Within RPBE on rescaled rev-vdW-DF2 geometries, the Ta_Mo defect 4.6 Å below the Mo(100) surface (remark: the same calculation in rev-vdW-DF2 missed its lab check on pure metals) is found to have a formation energy of substitutional Ta on the Mo site (referenced to the elemental solids) of -0.32 eV.

Within rev-vdW-DF2, the In_Ru defect 4.2 Å below the Ru(0001) surface (remark: this method missed its lab check on pure metals) is found to have a substitutional impurity formation energy (μ_In set by gaseous InH3 minus 3/2 H2, μ_Ru by bulk solid Ru) of -1.02 eV.

a substitutional C atom in the top layer of Ir(111) (C relaxes off the site) was studied in r2SCAN+rVV10 on rescaled rev-vdW-DF2 geometries (remark: the same calculation in rev-vdW-DF2 missed its lab check on pure metals; metastable, as the impurity lies lower away from the site), where its substitution energy E_subst with CH4 gas minus 2 H2 as the C source and solid Ir as the Ir sink equals 4.08 eV and its E_segr from a like site at 4.4 Å depth to this site (negative if exothermic) equals -0.74 eV.

Within r2SCAN+rVV10 on rescaled rev-vdW-DF2 geometries, Al-terminated Al3Ti(110) with one Ti atom 1.3 Å below the surface replaced by S (S relaxes off the site) (remark: the same calculation in rev-vdW-DF2 missed its lab check on pure metals; metastable, as the impurity lies lower away from the site) is found to have an E_sub (S from H2S(g) − H2(g), Ti to Ti(s)) of 1.37 eV and an E_segr from a like site at 4.0 Å depth to this site (negative if exothermic) of -0.47 eV.

the Mg_W defect 3.1 Å below the W(100) surface was studied in r2SCAN+rVV10 on rescaled rev-vdW-DF2 geometries (remark: the same calculation in rev-vdW-DF2 missed its lab check on pure metals), where its formation energy of substitutional Mg on the W site (referenced to the elemental solids) equals 1.31 eV and its E_segr from a like site at 4.6 Å depth to this site (negative if exothermic) equals -0.46 eV.

the P_Rh defect 1.8 Å below the Rh(100) surface was studied in BEEF-vdW on rescaled rev-vdW-DF2 geometries (remark: the same calculation in rev-vdW-DF2 missed its lab check on pure metals; metastable, as the impurity lies lower away from the site), where its substitutional impurity formation energy (μ_P set by gaseous PH3 minus 3/2 H2, μ_Rh by bulk solid Rh) equals -0.67 eV and its E_segr from a like site at 3.7 Å depth to this site (negative if exothermic) equals -0.46 eV.

the Br_Cu defect 2.1 Å below the Cu(111) surface was studied in RPBE on rescaled rev-vdW-DF2 geometries (remark: the same calculation in rev-vdW-DF2 missed its lab check on pure metals), where its substitution energy of Br for Cu (Br referenced to gas-phase HBr minus ½ H2, Cu to solid Cu) equals 2.53 eV and its E_segr from a like site at 4.1 Å depth to this site (negative if exothermic) equals -0.15 eV.

Si-terminated IrSi(011) with one Ir atom 0.6 Å below the surface replaced by Ti (axes b < a < c) was studied in rev-vdW-DF2 (remark: this method missed its lab check on pure metals), where its formation energy of substitutional Ti on the Ir site (referenced to the elemental solids) equals 0.16 eV and its E_segr from a like site at 3.5 Å depth to this site (negative if exothermic) equals 0.32 eV.

Si-terminated TaSi2(10-12) with one Ta atom 1.2 Å below the surface replaced by Hf was studied in rev-vdW-DF2 (remark: this method missed its lab check on pure metals), where its formation energy of substitutional Hf on the Ta site (referenced to the elemental solids) equals -0.39 eV and its E_segr from a like site at 4.2 Å depth to this site (negative if exothermic) equals -0.36 eV.

Within BEEF-vdW on rescaled rev-vdW-DF2 geometries, I substituting for one Si atom at a depth of 5.1 Å in Si-terminated PtSi(011) (axes b < a < c) (remark: the same calculation in rev-vdW-DF2 missed its lab check on pure metals) is found to have a substitution energy of I for Si (I referenced to gas-phase HI minus ½ H2, Si to solid Si) of 3.63 eV.

Within rev-vdW-DF2, Sb in place of one Al atom 2.8 Å below the Al-terminated RuAl(100) surface (remark: this method missed its lab check on pure metals) is found to have a substitutional impurity formation energy (μ_Sb set by gaseous SbH3 minus 3/2 H2, μ_Al by bulk solid Al) of -0.16 eV and an E_segr from a like site at 5.8 Å depth to this site (negative if exothermic) of 0.22 eV.

Within BEEF-vdW on rescaled rev-vdW-DF2 geometries, Cl in place of one Si atom in the top plane of the Si-terminated C54-TiSi2(111) surface (axes a < b < c, Cl relaxes off the site) (remark: the same calculation in rev-vdW-DF2 missed its lab check on pure metals; the clean surface is partly reconstructed) is found to have a substitution energy of Cl for Si (Cl referenced to gas-phase HCl minus ½ H2, Si to solid Si) of -0.97 eV and an E_segr from a like site at 4.4 Å depth to this site (negative if exothermic) of -3.37 eV.

Within BEEF-vdW on rescaled rev-vdW-DF2 geometries, Ti in place of one Si atom 5.4 Å below the Sc-terminated ScSi(010) surface (axes c < a < b) (remark: the same calculation in rev-vdW-DF2 missed its lab check on pure metals; run without spin, though it may be magnetic) is found to have a formation energy of substitutional Ti on the Si site (referenced to the elemental solids) of 3.06 eV.

Within rev-vdW-DF2, Ge in place of one Nb atom 1.2 Å below the Si-terminated NbSi2(10-12) surface (Ge relaxes off the site) (remark: this method missed its lab check on pure metals) is found to have a formation energy of substitutional Ge on the Nb site (referenced to the elemental solids) of 2.08 eV and an E_segr from a like site at 4.1 Å depth to this site (negative if exothermic) of -2.20 eV.

Within rev-vdW-DF2, substitutional Cl at a site 2.3 Å below the Pt(111) surface (remark: this method missed its lab check on pure metals) is found to have a substitution energy of Cl for Pt (Cl referenced to gas-phase HCl minus ½ H2, Pt to solid Pt) of 3.03 eV and an E_segr from a like site at 4.6 Å depth to this site (negative if exothermic) of -0.24 eV.

Within RPBE on rescaled rev-vdW-DF2 geometries, Ga in place of one Pd atom 3.9 Å below the Pd(100) surface (remark: the same calculation in rev-vdW-DF2 missed its lab check on pure metals) is found to have a substitutional impurity formation energy (μ_Ga set by gaseous GaH3 minus 3/2 H2, μ_Pd by bulk solid Pd) of -3.22 eV.

Within BEEF-vdW on rescaled rev-vdW-DF2 geometries, H_Si in WSi2(112) (tetragonal phase, Si termination, depth 0.5 Å) (H sits at the side of the vacancy, whose formation is included) (remark: the same calculation in rev-vdW-DF2 missed its lab check on pure metals; a whole plane shifted sideways, so it may depend on the slab's size) is found to have a substitution energy (H taken from gaseous ½ H2, Si returned to solid Si) of 0.79 eV and an E_segr from a like site at 4.4 Å depth to this site (negative if exothermic) of -1.66 eV.

Within RPBE on rescaled rev-vdW-DF2 geometries, Cu in place of one Al atom 4.0 Å below the Al-terminated Al3Ta(110) surface (remark: the same calculation in rev-vdW-DF2 missed its lab check on pure metals) is found to have a formation energy of substitutional Cu on the Al site (referenced to the elemental solids) of 0.60 eV.

Within r2SCAN, Ge substituting for Ru in amorphous Ru50Ta50 (mean over sites) (remark: not checked against measurements; a learned potential made the glass; only 2 sites gave a value) is found to have a substitutional defect formation energy (bulk Ge and bulk Ru reservoirs) of -0.36 eV.

Within BEEF-vdW on rescaled rev-vdW-DF2 geometries, Si-terminated NiSi2(111) with one Ni atom 3.8 Å below the surface replaced by Cu (remark: the same calculation in rev-vdW-DF2 missed its lab check on pure metals) is found to have an E_sub (Cu from Cu(s), Ni to FM Ni(s)) of 1.86 eV.

Ga in place of one Co atom 2.1 Å below the Al/Co-terminated CoAl(110) surface was studied in BEEF-vdW on rescaled rev-vdW-DF2 geometries (remark: the same calculation in rev-vdW-DF2 missed its lab check on pure metals; run without spin, though it may be magnetic; metastable, as a structure with a displaced host atom lies lower), where its Ga_Co defect formation energy with chemical potentials from gas-phase GaH3 minus 3/2 H2 for Ga and the ferromagnetic elemental solid for Co equals -0.04 eV and its E_segr from a like site at 4.1 Å depth to this site (negative if exothermic) equals -0.79 eV.

Within rev-vdW-DF2, Si-terminated Mo3Si(110) with one Mo atom 0.6 Å below the surface replaced by Zn (remark: this method missed its lab check on pure metals) is found to have a formation energy of substitutional Zn on the Mo site (referenced to the elemental solids) of 0.66 eV and an E_segr from a like site at 4.1 Å depth to this site (negative if exothermic) of -1.01 eV.

Ti in place of one Si atom 4.5 Å below the Si-terminated hexagonal MoSi2(10-11) surface was studied in RPBE on rescaled rev-vdW-DF2 geometries (remark: the same calculation in rev-vdW-DF2 missed its lab check on pure metals), where its formation energy of substitutional Ti on the Si site (referenced to the elemental solids) equals 0.57 eV.

Within BEEF-vdW on rescaled rev-vdW-DF2 geometries, O_Ni in δ-Ni2Si(100) (Ni-terminated, 0.7 Å below the surface) (axes b < a < c, O relaxes off the site) (remark: the same calculation in rev-vdW-DF2 missed its lab check on pure metals; the clean slab may be magnetic) is found to have a substitution energy with O referenced to gas-phase H2O minus H2 and Ni to ferromagnetic bulk Ni of 0.70 eV.